Computed values

Q: What does r²SCAN+rVV10 give for AlMe2Cl adsorbed on bare WC(0001), ending in W (molecular adsorbate, areal density 1.14 nm⁻²) (remark: at best metastable, as a reacted form is lower in r2SCAN+rVV10)?
A: The shortest bond from adsorbate Al to surface W is 2.71 Å, the shortest bond from adsorbate C to surface W is 2.68 Å, the shortest bond from adsorbate Cl to surface W is 2.66 Å, the largest change in Al-Cl bond length on adsorption is 0.100 Å, the largest change in Al-C bond length on adsorption is 0.044 Å and the largest change in C-H bond length on adsorption is 0.019 Å.

Task: estimate the r²SCAN+rVV10 result for AlMe2(OiPr) adsorbed on bare W(110) (coverage 0.88 per nm², intact) (remark: at best metastable, as a reacted form is lower in r2SCAN+rVV10).
Answer: shortest bond from adsorbate Al to surface W 2.77 Å, shortest bond from adsorbate C to surface W 2.50 Å, shortest bond from adsorbate O to surface W 2.08 Å, largest change in Al-O bond length on adsorption 0.143 Å, largest change in Al-C bond length on adsorption 0.095 Å and largest change in C-O bond length on adsorption 0.032 Å